crystal & symmetry & theory & result \\
\hline
NdPO4 & P6222 & r²SCAN & electron polaron coupling constant α 3.31; electron polaron binding energy Ep 206 meV; electron-polaron mass m_pol 1.7 mₑ; Fröhlich electron-phonon coupling parameter for holes 7.16; mean energy of the longitudinal polar phonons 59 meV \\
InSeF & C2/m & r²SCAN+rVV10 and r²SCAN & electron polaron coupling constant α 1.24; electron polaron binding energy Ep 36 meV; electron-polaron mass m_pol 0.30 mₑ; Fröhlich electron-phonon coupling parameter for holes 2.44; polaron binding energy for holes 78 meV; mean energy of the longitudinal polar phonons 29 meV \\
Ag3SnF7 & Cm & r²SCAN & electron polaron coupling constant α 3.75; electron polaron binding energy Ep 115 meV; electron-polaron mass m_pol 1.1 mₑ; Fröhlich electron-phonon coupling parameter for holes 21.2; mean energy of the longitudinal polar phonons 29 meV \\
In3Ru & P42/mnm & r²SCAN & electron polaron coupling constant α 0.386; electron polaron binding energy Ep 9.1 meV; electron-polaron mass m_pol 0.78 mₑ; Fröhlich electron-phonon coupling parameter for holes 0.305; polaron binding energy for holes 7.2 meV; polaron effective mass mp* (holes) 0.44 mₑ \\
CdS & R3m & r²SCAN+rVV10 and r²SCAN & electron polaron coupling constant α 0.534; electron polaron binding energy Ep 20 meV; electron-polaron mass m_pol 0.17 mₑ; Fröhlich electron-phonon coupling parameter for holes 1.25; polaron binding energy for holes 47 meV; polaron effective mass mp* (holes) 1.3 mₑ \\
ScYLa2Se6 & P21/c & r²SCAN+rVV10 and r²SCAN & electron polaron coupling constant α 2.01; electron polaron binding energy Ep 55 meV; electron-polaron mass m_pol 1.6 mₑ; Fröhlich electron-phonon coupling parameter for holes 1.32; polaron binding energy for holes 36 meV; polaron effective mass mp* (holes) 0.58 mₑ \\
Ti2Zn2BaO7 & Imm2 & r²SCAN & electron polaron coupling constant α 6.09; mean energy of the longitudinal polar phonons 71 meV \\
NaAl(PO4)F & C2/c & r²SCAN & electron polaron coupling constant α 2.63; electron polaron binding energy Ep 199 meV; electron-polaron mass m_pol 0.82 mₑ; Fröhlich electron-phonon coupling parameter for holes 7.27; mean energy of the longitudinal polar phonons 73 meV \\
N2O3 & P212121 & r²SCAN+rVV10 and r²SCAN & electron polaron coupling constant α 10.3; Fröhlich electron-phonon coupling parameter for holes 7.94; mean energy of the longitudinal polar phonons 28 meV \\
ZnCa2AsP & Cmc21 & r²SCAN & electron polaron coupling constant α 0.758; electron polaron binding energy Ep 25 meV; electron-polaron mass m_pol 0.43 mₑ; Fröhlich electron-phonon coupling parameter for holes 0.730; polaron binding energy for holes 24 meV; polaron effective mass mp* (holes) 0.42 mₑ \\
TiZrBa2N4 & P4mm & r²SCAN & electron polaron coupling constant α 1.25; electron polaron binding energy Ep 66 meV; electron-polaron mass m_pol 0.53 mₑ; Fröhlich electron-phonon coupling parameter for holes 1.77; polaron binding energy for holes 95 meV; polaron effective mass mp* (holes) 1.3 mₑ \\
AgBO2 & Cc & r²SCAN & electron polaron coupling constant α 2.73; electron polaron binding energy Ep 107 meV; electron-polaron mass m_pol 1.5 mₑ; Fröhlich electron-phonon coupling parameter for holes 3.21; polaron binding energy for holes 137 meV; polaron effective mass mp* (holes) 2.9 mₑ \\